Computed values

compound  space group  case  theory  theoretical bandgap energy [eV]  observed
Co2FeAl  Fm-3m  -  WC  0.00  -
Ta-Mn-In compound Ta2MnIn  P4/mmm  -  M06-SX  0.00  -
tin selenide (SnSe)  Pm-3m  on the lattice of PbSe  HSE06  0.00  unstrained SnSe (Pnma): band gap = 0.9 eV (approximate)
copper molybdenum telluride (Cu2MoTe4)  I-42m  -  evGW0@r2SCAN  1.02  -